DFT results

LDA gives hcp Nb (space group P63/mmc) a density of states within about 0.2 eV of the Fermi energy of 1.316 states/eV per atom.
PBE gives tetragonal ordered Cs₀.₅Rb₀.₅ (space group P4/mmm) (ε_biax = -2.4% in the (001) plane) a lowest q = 0 optical phonon frequency ν_opt (minus sign if imaginary) of 33.66 1/cm.
r2SCAN predicts that Ru2IrNiSi8 (space group P2/m) (+0.5% biaxial strain in the (001) plane) has a length of lattice vector a of 6.854 Å, a b lattice parameter of 3.932 Å, a unit-cell parameter c of 6.868 Å, a density ρ of 6.451 g/cm^3, a mean nearest-neighbour distance of 2.376 Å and a minimum first-shell coordination distance d_min of Si of 2.329 Å.
r2SCAN+D3(BJ) gives monoclinic LiBiBr₄ (space group C2/m) a calculated band gap of 2.75 eV.
PBE0@PBE gives a two-dimensional structure of PtPdS₄ (+3% equibiaxial in-plane strain) a calculated band gap of 2.19 eV.
PW91 gives a two-dimensional structure of NiO (-1% equibiaxial in-plane strain) a density of states within about 0.2 eV of the Fermi energy of 0.669 states/eV per atom, a near-E_F spin polarization of -41.91 % and a max. atomic spin moment m_s of 0.895 μB.
HSE06 gives trigonal AuInSeTe (space group P3m1) (P = 8 GPa) a calculated band gap of 0.00 eV.
PBE predicts that hexagonal Ta₂NbN₃ (space group P-62m) has a mean atomic volume of 11.5 A^3/atom.
PBEsol gives orthorhombic FeMnPdNi (space group Pmmm) a net magnetic moment μ of 1.91 μB per atom.
rSCAN predicts that rhombohedral Ge₂BiSbSe₅ (space group R3m) (remark: doubtful: the gap is so narrow that the bands may be crossed or inverted) has a calculated band gap of 0.11 eV.
rigid-ion Morse (force field) predicts that orthorhombic ordered Mg₀.₂₅Zn₀.₇₅O (space group Pmm2) (ε_biax = -1% in the (001) plane) (remark: without LO-TO splitting) has a highest Γ-point phonon frequency of 639 1/cm.
LAK gives RuCu3 (space group P4/mmm) a density of states within about 0.2 eV of the Fermi energy of 0.751 states/eV per atom and an average Fermi velocity of 4.421 10⁵ m/s.